{"compound": "a Ge dangling bond (backed by three Ge) with added NH2 near the interface of GeO2 on Ge(001)", "system": "1.4 Å into the Ge from interface 2", "method": "DFT-r2SCAN", "remark": "one site in one model; the site was built around H, so may be tight; a lower structure may be missing; the passivant also bonds to other atoms; its depth differs with its charge; not checked against measurements", "EB vs. free NH2 radical, positive if bound, constant charge 0 [eV]": 2.97, "Eb(NH2) relative to the isolated NH2 radical, Eb > 0 if bound, EF = EV of Ge [eV]": 2.90, "binding energy (positive if bound) relative to a free NH2 radical, Fermi level at mid-gap of Ge [eV]": 2.77, "energy released on binding a free NH2 radical, Fermi level at the conduction band minimum of Ge [eV]": 2.64}